HoOCl (P4/nmm) / r2SCAN (remark: 4f levels left out) / computed lowest direct bandgap 5.71 eV
MnSe (P63mc, hexagonal) / r2SCAN / phonon cut-off frequency ν_max 256 1/cm / ω_LO,max at Γ 256 1/cm / average phonon frequency 149 1/cm / Debye temperature θ_D from the average phonon frequency 286 K / maximum phonon gap width Δω_max 15 1/cm / zero-point energy correction 27.8 meV per atom; vs expt.: MnSe (cubic, Fm-3m): Debye temperature 360 K